According to scalar-relativistic PBE0, an isolated pair of neutral He and Cl atoms (lowest electronic state found, classical scattering by the repulsive part of the potential, by centre-of-mass energy) (remark: not checked against measurements) has a transport cross-section σtr at E = 100 eV of 1.12 Å², a transport cross-section σtr at E = 300 eV of 0.536 Å², a transport cross-section σtr at E = 1000 eV of 0.178 Å² and a transport cross-section σtr at E = 3000 eV of 0.0514 Å².